DFT results

When Cs₂AuInBr₆ in I4/mmm, no. 139 is calculated with DFT-PBE, the volume per atom is 38.0 Å³/atom.